DFT results

- Gd0.875Y0.125TaO4 (C2/c), random alloy: r2SCAN meta-GGA mean magnitude of m_s(Gd) inside atomic spheres 6.87 μB
- CrₓMn₁₋ₓSi (x = 0.75) (No. 198), random alloy: r2SCAN meta-GGA mean magnitude of m_s(Cr) inside atomic spheres 1.51 μB, mean magnitude of m_s(Mn) inside atomic spheres 1.85 μB, mean magnitude of m_s(Si) inside atomic spheres 0.06 μB
- MnₓCo₁₋ₓSn₂ (x = 0.5) (No. 140), random alloy: r2SCAN meta-GGA mean magnitude of m_s(Co) inside atomic spheres 1.12 μB, mean magnitude of m_s(Mn) inside atomic spheres 3.45 μB
- (GaₓGd₁₋ₓ)₂O₃ (x = 0.9585) (No. 12), random alloy: r2SCAN meta-GGA mean magnitude of m_s(Gd) inside atomic spheres 6.80 μB
- Pt₃In₀.₇₅Mn₀.₂₅ (No. 221), random alloy: r2SCAN meta-GGA mean magnitude of m_s(Pt) inside atomic spheres 0.06 μB, mean magnitude of m_s(Mn) inside atomic spheres 4.14 μB
- NiₓZn₁₋ₓWO₄ (x = 0.375) (No. 13), random alloy: r2SCAN+U mean magnitude of m_s(Ni) inside atomic spheres 1.71 μB
- V1.5Ga0.5O3 (C2/c), random alloy: r2SCAN+U mean magnitude of m_s(V) inside atomic spheres 1.47 μB
- Cr₂Ga₀.₅Ge₀.₅C (No. 194), random alloy: r2SCAN meta-GGA mean magnitude of m_s(Cr) inside atomic spheres 1.84 μB, mean magnitude of m_s(Ga) inside atomic spheres 0.08 μB, mean magnitude of m_s(Ge) inside atomic spheres 0.11 μB
- (BiₓV₁₋ₓ)₂Te₃ (x = 0.9585) (No. 166), random alloy: r2SCAN+rVV10 mean magnitude of m_s(V) inside atomic spheres 2.09 μB
- VₓTi₁₋ₓO₂ (x = 0.65) (No. 62), random alloy: r2SCAN+U mean magnitude of m_s(V) inside atomic spheres 0.79 μB
- Ti₁.₂₅Mn₃.₇₅Ge₃ (No. 193), random alloy: r2SCAN meta-GGA mean magnitude of m_s(Mn) inside atomic spheres 3.35 μB, mean magnitude of m_s(Ti) inside atomic spheres 0.37 μB, mean magnitude of m_s(Ge) inside atomic spheres 0.11 μB
- Au₁₋ₓFeₓ (x = 0.75) (No. 229), random alloy: r2SCAN meta-GGA mean magnitude of m_s(Au) inside atomic spheres 0.12 μB, mean magnitude of m_s(Fe) inside atomic spheres 2.95 μB
- Ir0.254Pd0.746 (Fm-3m), random alloy: r2SCAN meta-GGA mean magnitude of m_s(Pd) inside atomic spheres 0.10 μB, mean magnitude of m_s(Ir) inside atomic spheres 0.21 μB
- CrₓTi₁₋ₓN (x = 0.5) (No. 225), random alloy: r2SCAN meta-GGA mean magnitude of m_s(Cr) inside atomic spheres 2.28 μB, mean magnitude of m_s(Ti) inside atomic spheres 0.17 μB
- YₓLa₁₋ₓCoO₃ (x = 0.25) (No. 62), random alloy: r2SCAN+U mean magnitude of m_s(Co) inside atomic spheres 2.90 μB, mean magnitude of m_s(O) inside atomic spheres 0.05 μB
- NbₓMn₁₋ₓB₂ (x = 0.25) (No. 191), random alloy: r2SCAN meta-GGA mean magnitude of m_s(Mn) inside atomic spheres 3.07 μB
- LaVₓRh₁₋ₓO₃ (x = 0.5) (No. 14), random alloy: r2SCAN+U mean magnitude of m_s(V) inside atomic spheres 1.47 μB
- MgₓCu₁₋ₓWO₄ (x = 0.875) (No. 13), random alloy: r2SCAN meta-GGA mean magnitude of m_s(Cu) inside atomic spheres 0.70 μB
- Gd0.25Ca0.75TiO3 (Pnma), random alloy: r2SCAN+U mean magnitude of m_s(Gd) inside atomic spheres 6.85 μB, mean magnitude of m_s(Ti) inside atomic spheres 0.19 μB
- YTiₓFe₁₋ₓO₃ (x = 0.25) (No. 62), random alloy: r2SCAN+U mean magnitude of m_s(Fe) inside atomic spheres 3.73 μB
- (BaₓCa₁₋ₓ)₂CuO₃ (x = 0.35) (No. 71), random alloy: r2SCAN meta-GGA mean magnitude of m_s(Cu) inside atomic spheres 0.45 μB
- CaVScO₄ (No. 14), random alloy: r2SCAN+U mean magnitude of m_s(V) inside atomic spheres 1.51 μB
- In0.875Rh0.125N (P63mc), random alloy: r2SCAN meta-GGA mean magnitude of m_s(Rh) inside atomic spheres 0.37 μB
- GdTi0.875Ga0.125O3 (Pnma), random alloy: r2SCAN+U mean magnitude of m_s(Gd) inside atomic spheres 6.83 μB, mean magnitude of m_s(Ti) inside atomic spheres 0.66 μB
- GaₓMo₁₋ₓP (x = 0.625) (No. 216), random alloy: r2SCAN meta-GGA (remark: The cell didn't keep the structure that is given, since its atoms lie 0.36 Å (rms) from their sites, so its values are those of a distorted form) mean magnitude of m_s(Mo) inside atomic spheres 0.48 μB
- LaTiₓGa₁₋ₓO₃ (x = 0.625) (No. 62), random alloy: r2SCAN+U mean magnitude of m_s(Ti) inside atomic spheres 0.65 μB
- LaV0.5Sc0.5O3 (Pnma), random alloy: r2SCAN+U mean magnitude of m_s(V) inside atomic spheres 1.50 μB
- (VₓGa₁₋ₓ)₂O₃ (x = 0.375) (No. 15), random alloy: r2SCAN+U mean magnitude of m_s(V) inside atomic spheres 1.50 μB
- In0.875Mn0.125N (P63mc), random alloy: r2SCAN meta-GGA mean magnitude of m_s(Mn) inside atomic spheres 3.14 μB
- Ca(VₓRh₁₋ₓ)₂O₄ (x = 0.25) (No. 62), random alloy: r2SCAN+U mean magnitude of m_s(V) inside atomic spheres 1.48 μB
- LaTiₓSc₁₋ₓO₃ (x = 0.125) (No. 62), random alloy: r2SCAN+U mean magnitude of m_s(Ti) inside atomic spheres 0.67 μB
- Ni0.75Zn0.25WO4 (P2/c), random alloy: r2SCAN+U mean magnitude of m_s(Ni) inside atomic spheres 1.71 μB